Calculated properties

compound	space group	method	result
Ba2PtIrN2	Pmmm	r2SCAN	average interband contribution to Im(ε) in the 800–2500 nm range 10
orthorhombic bismuth tungsten oxide	Pca2_1	HSE06	theoretical band gap 3.37 eV
Zn2SrSb2	P-3m1	r2SCAN+rVV10	main component V_zz of the EFG tensor at Sr -0.07 ×10²¹ V/m²; electric field gradient asymmetry η at the strontium nucleus 0.00; magnitude of e²qQ/h at the Sr site 0.486 MHz; highest NQR transition frequency for Sr 0.081 MHz; main component V_zz of the EFG tensor at Zn 1.16 ×10²¹ V/m²; electric field gradient asymmetry η at the zinc nucleus 0.00
ZnRh2Ni4	C2/m	r2SCAN	theoretical band gap 0.00 eV